Calculated properties

formula	symmetry	functional	Re(ε) at 633 nm	imaginary relative permittivity (2nk) at 633 nm
Tb2Au2In	P4/mbm	DFT-r2SCAN	-7.3	12
TiCoCuIn	F-43m	DFT-r2SCAN	3.4	14
Pd1 Pt1 Sr4	P4/mmm	DFT-r2SCAN	-11	13
ordered UGa<sub>1.5</sub>Al<sub>0.5</sub>	P6<sub>3</sub>/mmc	DFT-r2SCAN	7.4	30
Pt2 Sn2 Y1	P4/nmm	DFT-r2SCAN	-4.7	16
Ag1 In3 Mg12	P4/mmm	DFT-r2SCAN	-28	13
Ba1 In1 Sc1	P4/nmm	DFT-r2SCAN	2.1	14
Ca1 In5 Rh6	Cmmm	DFT-r2SCAN	1.4	19